Calculated properties

Q: What does HSEsol give for a (10$\bar{1}$1)-oriented surface of AgMgCl$_{3}$ [R$\bar{3}$] (d$_{slab}$ = 10.7 Å)?
A: The calculated band-gap energy is 4.48 eV.

Q: What does r2SCAN meta-GGA give for a (1 0 1)-oriented surface of NiFeTi$_{4}$ [P4/mmm] (d$_{slab}$ = 11.3 Å)?
A: The mean nearest-neighbor separation is 2.461 Å, the geometric slab thickness excluding atomic radii is 10.60 Å and the shortest interatomic distance is 2.228 Å.

Q: What does GGA-PBEsol give for CoFe$_{4}$Mn$_{2}$ [R3m] (remark: doubtful)?
A: The net spin moment is 0.46 μB per atom.

Task: estimate the GGA-PBEsol result for InBaLiCl$_{6}$ [P312].
Answer: elastic constant C$_{33}$ 33.90 GPa, elastic constant C$_{44}$ 14.74 GPa, ν (Hill average) 0.335, polycrystalline longitudinal sound velocity 3.527 km s⁻¹, aggregate shear-wave velocity V$_{S}$ 1.756 km s⁻¹ and Θ$_{D}$ (elastic) 194.8 K

Q: What does GGA-PBEsol give for LuKO$_{2}$ [P6$_{3}$/mmc]?
A: The cell length a is 3.354 Å and the c is 12.29 Å.

Task: estimate the r2SCAN meta-GGA result for the Li$_{\mathrm{Pb}}$ defect (site 2 of 5) in Sn$_{2}$Pb$_{5}$Se$_{2}$Te$_{5}$ [Cm] (substituted fraction x = 1/15).
Answer: substitution energy E$_{sub}$ -0.49 eV

Task: estimate the GGA-PBEsol result for the (110) surface of Cd2SPo [I-42d] (6.7 Å film).
Answer: ionisation energy 5.22 eV

Task: estimate the BEEF-vdW result for AuCuAg$_{12}$ [Cmmm] (remark: doubtful: it includes the strain energy of another functional's geometry).
Answer: E$_{f}$ 0.03 eV per atom

Q: What does GGA-PBEsol give for a neutral C vacancy (site 2 of 5) in V2Ti2MoC5 [R3m] (40-atom cell, from the pure elements)?
A: The E$_{form}$ is 0.01 eV.

Task: estimate the GGA-PBEsol result for Ga$_{4}$PtIr$_{3}$ [P4/mmm].
Answer: lowest optical-branch frequency at the BZ center (negative for an imaginary mode) 27.56 cm-1

Task: estimate the r2SCAN+rVV10 result for MnAgSe$_{2}$ [P$\bar{3}$m1].
Answer: electronic density of states near the Fermi level (within about 0.2 eV) 0.353 states/eV per atom, mean Fermi speed 4.083 10⁵ m/s, degree of spin polarisation around E$_{F}$ 99.23 % and max. atomic spin moment m$_{s}$ 4.147 μB

Q: What does DFT-LDA give for Cu$_{3}$Ir [R$\bar{3}$m] (remark: doubtful)?
A: The mean Fermi speed is 4.892 10⁵ m/s.

Q: What does r2SCAN meta-GGA give for a (0 1 0)-oriented surface of In$_{2}$Pt$_{5}$ [Cccm] (d$_{slab}$ = 12.2 Å)?
A: The E$_{surf}$ is 1.74 J/m².

Task: estimate the r2SCAN meta-GGA result for the Sc$_{\mathrm{Hf}}$ defect (site 2 of 2) in ordered Sr$_{0.75}$Ca$_{0.25}$HfO$_{3}$ [Pm] (substituted fraction x = 1/8).
Answer: cell length a 5.713 Å, unit-cell edge length b 8.125 Å, c 5.786 Å, mean dopant-site bond length (CN = 6) 2.101 Å and per-atom volume change ΔV/V$_{0}$ 0.021 %

Task: estimate the DFT-LDA result for the neutral S$_{\mathrm{i}}$ defect in BaSi$_{2}$ [P6/mmm] (periodic cell with 36 atoms).
Answer: electronic density of states near the Fermi level (within about 0.4 eV) 0.535 states/eV per atom

Q: What does HSE06 hybrid DFT give for a (10$\bar{1}$0)-oriented surface of Al$_{3}$NiCa$_{3}$Si$_{2}$ [P$\bar{6}$2m] (d$_{slab}$ = 11.8 Å)?
A: The work function is 3.05 eV.